Calculated properties

Task: estimate the r2SCAN meta-GGA result for Zn2PbPSb (P4mm) (at 4 GPa).
Answer: electronic density of states near the Fermi level (within about 0.2 eV) 0.394 states/eV per atom

Q: What does DFT (PBEsol) give for Al2CuB6 (C2/m)?
A: The electronic density of states near the Fermi level (within about 0.2 eV) is 0.183 states/eV per atom.

Task: estimate the LDA (VWN) result for rock salt zirconium nitride (Fm-3m).
Answer: electronic density of states near the Fermi level (within about 0.2 eV) 0.327 states/eV per atom

Task: estimate the r2SCAN meta-GGA result for a sheet of NiSBr (on the lattice of CrSBr).
Answer: electronic density of states near the Fermi level (within about 0.2 eV) 0.574 states/eV per atom

Q: What does optB86b-vdW give for Ni2PdCoGe4 (Pm) (+0.75% strain applied along the [100] axis)?
A: The electronic density of states near the Fermi level (within about 0.2 eV) is 0.309 states/eV per atom.

Task: estimate the DFT (PBEsol) result for Si2CGe (Pm) (at 4.5 GPa).
Answer: electronic density of states near the Fermi level (within about 0.2 eV) 0.081 states/eV per atom

Task: estimate the r²SCAN+rVV10 result for NbSeTe (P-6m2).
Answer: electronic density of states near the Fermi level (within about 0.2 eV) 1.021 states/eV per atom

Task: estimate the DFT (PBEsol) result for SnCdCu2O4 (I4mm).
Answer: electronic density of states near the Fermi level (within about 0.2 eV) 0.391 states/eV per atom

Task: estimate the DFT (PBE) result for NiLaSi (I41md) (-3% (001) biaxial strain, out-of-plane dimension fixed).
Answer: electronic density of states near the Fermi level (within about 0.2 eV) 0.709 states/eV per atom

Q: What does PBE+D3(BJ) give for AuSbPI (Pmc21) (at 4 GPa)?
A: The electronic density of states near the Fermi level (within about 0.2 eV) is 0.448 states/eV per atom.

Task: estimate the DFT (PBEsol) result for MoSnTe4 (P2/m).
Answer: electronic density of states near the Fermi level (within about 0.2 eV) 0.656 states/eV per atom

Task: estimate the r2SCAN meta-GGA result for IrCo2Si6 (P-3m1).
Answer: electronic density of states near the Fermi level (within about 0.2 eV) 0.280 states/eV per atom